We ran PBEsol (partly with r2SCAN force constants) + T-matrix and Boltzmann transport on Ir on Ge's site in diamond-cubic Ge (Fd-3m) (charge -1, no free-carrier scattering, 1e20 defects/cm³) (remark: the same calculation in r2SCAN missed its lab check on dopants that give free carriers; rough, as its electronic state depends on the k-points; the host's gap nearly or wholly closes in this functional; the force constants are rough; sensitive to a small gap between the defect's levels) and found that its average phonon-defect scattering rate at 0.5 THz due to the mass difference only is 0.042 ns⁻¹, its average phonon-defect scattering rate at 1 THz due to the mass difference only is 1.1 ns⁻¹, its average phonon-defect scattering rate at 1.5 THz due to the mass difference only is 30 ns⁻¹, its average phonon-defect scattering rate at 2 THz due to the mass difference only is 41 ns⁻¹, its average phonon-defect scattering rate at 3 THz due to the mass difference only is 20 ns⁻¹ and its average phonon-defect scattering rate at 4 THz due to the mass difference only is 15 ns⁻¹.
When the point defect B_Si in β-silicon nitride (charge state q = 0, spin S = 1/2, defect density 1×10²⁰ cm⁻³) is calculated with r2SCAN + T-matrix and Boltzmann transport (remark: this method missed its lab check; leaves out scattering by the defect's spin or reorientation; this method makes the pure crystal's conductivity far too high), the average phonon-defect scattering rate at 2 THz due to the mass difference only is 0.047 ns⁻¹, the average phonon-defect scattering rate at 3 THz due to the mass difference only is 0.30 ns⁻¹, the average phonon-defect scattering rate at 4 THz due to the mass difference only is 0.72 ns⁻¹, the average phonon-defect scattering rate at 6 THz due to the mass difference only is 3.8 ns⁻¹, the average phonon-defect scattering rate at 8 THz due to the mass difference only is 13 ns⁻¹ and the average phonon-defect scattering rate at 12 THz due to the mass difference only is 22 ns⁻¹.
When the point defect Ta_Ga in zinc-blende gallium(III) arsenide (net charge +1, 1 unpaired e⁻, 1E20 defects/cc, free-carrier scattering omitted) is calculated with HSE06 (partly with r2SCAN force constants) + T-matrix and Boltzmann transport (remark: the same calculation in r2SCAN missed its lab check on dopants that give free carriers; leaves out scattering by the defect's spin or reorientation; from a small supercell, whose images affect the defect strongly; rough, as its distortion may be an artifact of one k-point; the force constants are rough), the average phonon-defect scattering rate at 0.5 THz due to the mass difference only is 0.029 ns⁻¹, the average phonon-defect scattering rate at 1 THz due to the mass difference only is 0.74 ns⁻¹, the average phonon-defect scattering rate at 1.5 THz due to the mass difference only is 12 ns⁻¹, the average phonon-defect scattering rate at 2 THz due to the mass difference only is 64 ns⁻¹, the average phonon-defect scattering rate at 3 THz due to the mass difference only is 23 ns⁻¹ and the average phonon-defect scattering rate at 4 THz due to the mass difference only is 6.7 ns⁻¹.
When the point defect Fe_Ga in indium gallium zinc oxide (No. 160) (chemically ordered model, uncharged defects at 1E20/cm³, 5 unpaired e⁻ per defect) is calculated with PBEsol (partly with r2SCAN force constants) + T-matrix and Boltzmann transport (remark: the same calculation in r2SCAN missed its lab check; leaves out scattering by the defect's spin or reorientation; the real, disordered material conducts heat much less well), the average phonon-defect scattering rate at 1.5 THz due to the mass difference only is 0.023 ns⁻¹.
When Ni on In's site in bixbyite In2O3 (Ia-3) (S6-symmetric In site, charge -1, 2 unpaired electrons, no free-carrier scattering, 1e20 defects/cm³) is calculated with HSE06 (partly with r2SCAN force constants) + T-matrix and Boltzmann transport (remark: the same calculation in r2SCAN missed its lab check on dopants that give free carriers; leaves out scattering by the defect's spin or reorientation), the average phonon-defect scattering rate at 0.5 THz due to the mass difference only is 0.0035 ns⁻¹, the average phonon-defect scattering rate at 1 THz due to the mass difference only is 0.053 ns⁻¹, the average phonon-defect scattering rate at 1.5 THz due to the mass difference only is 0.27 ns⁻¹, the average phonon-defect scattering rate at 2 THz due to the mass difference only is 0.90 ns⁻¹, the average phonon-defect scattering rate at 3 THz due to the mass difference only is 9.0 ns⁻¹ and the average phonon-defect scattering rate at 4 THz due to the mass difference only is 22 ns⁻¹.
We ran PBEsol (partly with r2SCAN force constants) + T-matrix and Boltzmann transport on the point defect Hf_Mg in magnesia (No. 225) (net charge +1, 1 unpaired e⁻, 1E20 defects/cc, free-carrier scattering omitted) (remark: the same calculation in r2SCAN missed its lab check on dopants that give free carriers; leaves out scattering by the defect's spin or reorientation; the force constants are rough; sensitive to a small gap between the defect's levels) and found that its average phonon-defect scattering rate at 2 THz due to the mass difference only is 9.9 ns⁻¹, its average phonon-defect scattering rate at 3 THz due to the mass difference only is 400 ns⁻¹, its average phonon-defect scattering rate at 4 THz due to the mass difference only is 200 ns⁻¹, its average phonon-defect scattering rate at 6 THz due to the mass difference only is 46 ns⁻¹, its average phonon-defect scattering rate at 8 THz due to the mass difference only is 25 ns⁻¹ and its average phonon-defect scattering rate at 12 THz due to the mass difference only is 20 ns⁻¹.
We ran PBEsol (partly with r2SCAN force constants) + T-matrix and Boltzmann transport on the point defect C_Se in zinc-blende ZnSe (-2 charge state, 1 × 10²⁰ defects per cm³, excluding phonon scattering by free carriers) (remark: the same calculation in r2SCAN missed its lab check on dopants that give free carriers) and found that its average phonon-defect scattering rate at 0.5 THz due to the mass difference only is 0.020 ns⁻¹, its average phonon-defect scattering rate at 1 THz due to the mass difference only is 0.35 ns⁻¹, its average phonon-defect scattering rate at 1.5 THz due to the mass difference only is 2.2 ns⁻¹, its average phonon-defect scattering rate at 2 THz due to the mass difference only is 11 ns⁻¹ and its average phonon-defect scattering rate at 3 THz due to the mass difference only is 27 ns⁻¹.
We ran HSE06 (partly with r2SCAN force constants) + T-matrix and Boltzmann transport on the point defect Ga_Zn in cubic zinc telluride (+1 charge state, 1 × 10²⁰ defects per cm³, excluding phonon scattering by free carriers) (remark: the same calculation in r2SCAN missed its lab check on dopants that give free carriers) and found that its average phonon-defect scattering rate at 0.5 THz due to the mass difference only is 0.00011 ns⁻¹, its average phonon-defect scattering rate at 1 THz due to the mass difference only is 0.0033 ns⁻¹, its average phonon-defect scattering rate at 1.5 THz due to the mass difference only is 0.059 ns⁻¹ and its average phonon-defect scattering rate at 2 THz due to the mass difference only is 0.11 ns⁻¹.
When the point defect C_O in wurtzite zinc(II) oxide (1×10²⁰ defects per cm³, +3 charge state, spin 1/2, C relaxed to an interstitial-like position next to its vacated site, excluding scattering by free carriers) is calculated with HSE06 (partly with r2SCAN force constants) + T-matrix and Boltzmann transport (remark: the same calculation in r2SCAN missed its lab check on dopants that give free carriers; leaves out scattering by the defect's spin or reorientation; the longest shear waves are probably too slow; rough, as an atom is too loosely held to be harmonic), the average phonon-defect scattering rate at 0.5 THz due to the mass difference only is 3.9e-05 ns⁻¹ and the average phonon-defect scattering rate at 1 THz due to the mass difference only is 0.00055 ns⁻¹.
When Ta on Al's site in wurtzite AlN (P63mc) (charge +1, 1 unpaired electron, no free-carrier scattering, 1e20 defects/cm³) is calculated with HSE06 (partly with r2SCAN force constants) + T-matrix and Boltzmann transport (remark: the same calculation in r2SCAN missed its lab check on dopants that give free carriers; leaves out scattering by the defect's spin or reorientation; from a small supercell, whose images affect the defect strongly; the force constants are rough), the average phonon-defect scattering rate at 2 THz due to the mass difference only is 7.0 ns⁻¹, the average phonon-defect scattering rate at 3 THz due to the mass difference only is 120 ns⁻¹, the average phonon-defect scattering rate at 4 THz due to the mass difference only is 540 ns⁻¹, the average phonon-defect scattering rate at 6 THz due to the mass difference only is 88 ns⁻¹, the average phonon-defect scattering rate at 8 THz due to the mass difference only is 58 ns⁻¹ and the average phonon-defect scattering rate at 12 THz due to the mass difference only is 76 ns⁻¹.
When the point defect Cr_B in cubic boron phosphide (-1 charge state, 1 × 10²⁰ defects per cm³, excluding phonon scattering by free carriers) is calculated with HSE06 (partly with r2SCAN force constants) + T-matrix and Boltzmann transport (remark: the same calculation in r2SCAN missed its lab check on dopants that give free carriers; from a small supercell, whose images affect the defect strongly), the average phonon-defect scattering rate at 1.5 THz due to the mass difference only is 0.063 ns⁻¹, the average phonon-defect scattering rate at 2 THz due to the mass difference only is 0.22 ns⁻¹, the average phonon-defect scattering rate at 3 THz due to the mass difference only is 1.4 ns⁻¹, the average phonon-defect scattering rate at 4 THz due to the mass difference only is 6.6 ns⁻¹, the average phonon-defect scattering rate at 6 THz due to the mass difference only is 120 ns⁻¹ and the average phonon-defect scattering rate at 8 THz due to the mass difference only is 81 ns⁻¹.
When As on O's site in wurtzite BeO (P63mc) (neutral, 1 unpaired electron, 1e20 defects/cm³) is calculated with PBEsol (partly with r2SCAN force constants) + T-matrix and Boltzmann transport (remark: the same calculation in r2SCAN missed its lab check; leaves out scattering by the defect's spin or reorientation; from a small supercell, whose images affect the defect strongly; rough, as an atom is too loosely held to be harmonic), the average phonon-defect scattering rate at 3 THz due to the mass difference only is 3.6 ns⁻¹, the average phonon-defect scattering rate at 4 THz due to the mass difference only is 19 ns⁻¹, the average phonon-defect scattering rate at 6 THz due to the mass difference only is 300 ns⁻¹, the average phonon-defect scattering rate at 8 THz due to the mass difference only is 130 ns⁻¹, the average phonon-defect scattering rate at 12 THz due to the mass difference only is 56 ns⁻¹ and the average phonon-defect scattering rate at 16 THz due to the mass difference only is 77 ns⁻¹.
We ran r2SCAN + T-matrix and Boltzmann transport on the point defect Cl_As in cubic boron arsenide (+2 charge state, 1 × 10²⁰ defects per cm³, excluding phonon scattering by free carriers) (remark: this method missed its lab check on dopants that give free carriers; rough, as an atom is too loosely held to be harmonic) and found that its average phonon-defect scattering rate at 1.5 THz due to the mass difference only is 0.060 ns⁻¹, its average phonon-defect scattering rate at 2 THz due to the mass difference only is 0.19 ns⁻¹, its average phonon-defect scattering rate at 3 THz due to the mass difference only is 1.0 ns⁻¹, its average phonon-defect scattering rate at 4 THz due to the mass difference only is 3.9 ns⁻¹, its average phonon-defect scattering rate at 6 THz due to the mass difference only is 29 ns⁻¹ and its average phonon-defect scattering rate at 8 THz due to the mass difference only is 46 ns⁻¹.
We ran HSE06 (partly with r2SCAN force constants) + T-matrix and Boltzmann transport on the point defect La_In in wurtzite indium(III) nitride (N_defect = 1E+20 cm-3, zero defect charge) (remark: the same calculation in r2SCAN missed its lab check) and found that its average phonon-defect scattering rate at 0.5 THz due to the mass difference only is 0.00080 ns⁻¹, its average phonon-defect scattering rate at 1 THz due to the mass difference only is 0.014 ns⁻¹, its average phonon-defect scattering rate at 1.5 THz due to the mass difference only is 0.082 ns⁻¹, its average phonon-defect scattering rate at 2 THz due to the mass difference only is 0.35 ns⁻¹, its average phonon-defect scattering rate at 3 THz due to the mass difference only is 4.1 ns⁻¹ and its average phonon-defect scattering rate at 4 THz due to the mass difference only is 3.7 ns⁻¹.
We ran PBEsol (partly with r2SCAN force constants) + T-matrix and Boltzmann transport on the point defect Hf_Ga in zinc-blende gallium antimonide (+1 charge state, 1 × 10²⁰ defects per cm³, excluding phonon scattering by free carriers) (remark: the same calculation in r2SCAN missed its lab check on dopants that give free carriers; the host's gap nearly or wholly closes in this functional) and found that its average phonon-defect scattering rate at 0.5 THz due to the mass difference only is 0.065 ns⁻¹, its average phonon-defect scattering rate at 1 THz due to the mass difference only is 3.5 ns⁻¹, its average phonon-defect scattering rate at 1.5 THz due to the mass difference only is 28 ns⁻¹, its average phonon-defect scattering rate at 2 THz due to the mass difference only is 15 ns⁻¹ and its average phonon-defect scattering rate at 3 THz due to the mass difference only is 4.6 ns⁻¹.
When Mg on Sn's site in rutile SnO2 (P42/mnm) (charge -1, 1 unpaired electron, no free-carrier scattering, 1e20 defects/cm³) is calculated with PBEsol (partly with r2SCAN force constants) + T-matrix and Boltzmann transport (remark: the same calculation in r2SCAN missed its lab check on dopants that give free carriers; leaves out scattering by the defect's spin or reorientation; the change in the bonds probably reaches beyond the atoms calculated; sensitive to a small gap between the defect's levels), the average phonon-defect scattering rate at 1.5 THz due to the mass difference only is 0.53 ns⁻¹, the average phonon-defect scattering rate at 2 THz due to the mass difference only is 1.7 ns⁻¹, the average phonon-defect scattering rate at 3 THz due to the mass difference only is 11 ns⁻¹, the average phonon-defect scattering rate at 4 THz due to the mass difference only is 36 ns⁻¹, the average phonon-defect scattering rate at 6 THz due to the mass difference only is 49 ns⁻¹ and the average phonon-defect scattering rate at 8 THz due to the mass difference only is 63 ns⁻¹.